DFT results

CdHg4Zn3Se8 (R3m) / DFT-PBEsol / lowest zone-centre optic mode frequency (negative when imaginary) 14.88 cm^-1 / Tr(κL)/3 at room temperature 1.017 W/m·K / 300 K lattice thermal conductivity (LTC) transverse to the c axis 1.158 W/m·K / c-axis lattice thermal conductivity at room temperature 0.735 W/m·K / directionally averaged lattice thermal conductivity at room temperature without isotope scattering 1.027 W/m·K
Pd₇Cd (Fm3̄m) / DFT (r2SCAN) / lowest zone-centre optic mode frequency (negative when imaginary) 91.32 cm^-1
NiCuAl (Cmcm) / DFT (r2SCAN) / lowest zone-centre optic mode frequency (negative when imaginary) 82.69 cm^-1
w-BN (P63mc), +2.25% shear strain between [1-100] and [11-20] / DFT-PBEsol / lowest zone-centre optic mode frequency (negative when imaginary) 467.4 cm^-1 / average high-frequency dielectric constant 4.648 / polarization-averaged long-wavelength refractive index 2.156; vs observed: unstrained BN (cubic (zincblende), F-43m): refractive index = 2.117 (at 589 nm, 300 K); unstrained BN (zincblende, F-43m): electronic permittivity = 4.5
SbRh₃ (Pm3̄m), +2.4% biaxial (001) strain at constant perpendicular cell length / hybrid DFT (HSE06) / lowest zone-centre optic mode frequency (negative when imaginary) 100.5 cm^-1
BaMgAl3 (I-4m2), +2% uniaxial strain along [100], other dimensions held / DFT (r2SCAN) / lowest zone-centre optic mode frequency (negative when imaginary) 106.9 cm^-1
Si₅Se₇ (C2/m) / DFT-PBEsol / lowest zone-centre optic mode frequency (negative when imaginary) 33.27 cm^-1
double perovskite strontium aluminum tantalate (Fm3̄m), +2.4% [001] uniaxial strain / PET-OMat-S (machine-learned potential) / lowest zone-centre optic mode frequency (negative when imaginary) -49.87 cm^-1
Cd₂ZnSeTe₂ (I4̄m2), shear strain of +1.2% between the [001] and [100] directions / DFT (LDA) / lowest zone-centre optic mode frequency (negative when imaginary) 40.56 cm^-1
W₃Rh₅ (Amm2) / DFT-PBEsol / lowest zone-centre optic mode frequency (negative when imaginary) 101.2 cm^-1
ZrCuGe (P4/nmm) / DFT-PBEsol / lowest zone-centre optic mode frequency (negative when imaginary) 102.6 cm^-1 / ρab (phonon-limited, 300 K) 13.24 μΩ-cm / e-ph resistivity at room temperature (I ∥ c) 17.27 μΩ-cm / electron-phonon coupling constant λ 0.246 / mean free path of electrons at room temperature 10.89 nm
Sc₆BiAs₂Se₃ (C2/m) / PET-OMat-S (machine-learned potential) / lowest zone-centre optic mode frequency (negative when imaginary) 58.07 cm^-1
BaAg2SnS2Se2 (C2), +2% biaxial strain in the (001) plane, other dimensions held / hybrid DFT (HSE06) / lowest zone-centre optic mode frequency (negative when imaginary) 30.44 cm^-1
Ti₂ZnIn (P4/mmm) / hybrid DFT (HSE06) / lowest zone-centre optic mode frequency (negative when imaginary) 139.2 cm^-1
HfZrRu₂Bi₂ (P4̄m2) / PET-OMAD-S (machine-learned potential) / lowest zone-centre optic mode frequency (negative when imaginary) 67.46 cm^-1
CuAgZnSiSTe₃ (P1), under biaxial strain of +1.6% in the (001) plane / hybrid DFT (HSE06) / lowest zone-centre optic mode frequency (negative when imaginary) 47.81 cm^-1
strontium stannate (Imma) / DFT-PBEsol / lowest zone-centre optic mode frequency (negative when imaginary) 79.05 cm^-1 / average high-frequency dielectric constant 4.469 / polarization-averaged long-wavelength refractive index 2.114
thallium(I) selenide (P3̄m1) / PET-OMat-S (machine-learned potential) / lowest zone-centre optic mode frequency (negative when imaginary) 41.59 cm^-1
ordered ZnS₀.₅Se₀.₅ (P4̄m2), under biaxial strain of +1.6% in the (001) plane / DFT-PBEsol / lowest zone-centre optic mode frequency (negative when imaginary) 62.57 cm^-1 / average high-frequency dielectric constant 6.776 / polarization-averaged long-wavelength refractive index 2.603 / Δn (ne − no) -0.034
MgZn3TeSe3 (Pm) / hybrid DFT (HSE06) / lowest zone-centre optic mode frequency (negative when imaginary) 53.47 cm^-1
BaBiSe₃ (Imma) / DFT-PBEsol / lowest zone-centre optic mode frequency (negative when imaginary) -41.46 cm^-1
bismuth niobate (I4₁/a) / DFT-PBEsol / lowest zone-centre optic mode frequency (negative when imaginary) 70.85 cm^-1 / average high-frequency dielectric constant 6.468 / polarization-averaged long-wavelength refractive index 2.543 / Δn (ne − no) -0.142
Ga₅AlP₄As₂ (P3m1) / GFN1-xTB (tight binding) / lowest zone-centre optic mode frequency (negative when imaginary) 33.21 cm^-1
Mg₃ZnSTe₃ (R3m), cell parameters taken from Cd₃ZnSTe₃ / DFT-PBEsol / lowest zone-centre optic mode frequency (negative when imaginary) 31.42 cm^-1